orthorhombic UReC₂ (Pnma, no. 62); r²SCAN; nearest neighbours (Re–C) 2.11 Å; nearest neighbours (U–C) 2.39 Å